{"compound": "AlSb", "space_group": "F-43m", "system": "recoil event initiated on the aluminum sublattice, 144-atom simulation box at 0 K, one trajectory at recoil energy 18.8 eV, 4 bonded Sb neighbours, knock-on along [-1 -0.72 0.65] at 11° to the direction towards one of them, Sb atom 2.6 Å forward along the recoil axis and 0.5 Å off it", "method": "r2SCAN molecular dynamics", "PKA displacement magnitude Δr(t = 3.91 fs) [Å]": 0.45, "PKA displacement magnitude Δr(t = 4.91 fs) [Å]": 0.56, "PKA displacement magnitude Δr(t = 7.02 fs) [Å]": 0.78, "PKA displacement magnitude Δr(t = 10.88 fs) [Å]": 1.09, "PKA displacement magnitude Δr(t = 16.12 fs) [Å]": 1.21, "PKA displacement magnitude Δr(t = 24.43 fs) [Å]": 1.06}